{"compound": "H atom transfer from adsorbed CH3CHCH2 to the Si-terminated NiSi2(111) surface, leaving CH3CHCH*", "method": "optB88-vdW//rev-vdW-DF2", "remark": "not checked against measurements", "reaction energy relative to isolated adsorbed species, without coadsorbate interactions [eV]": 0.26}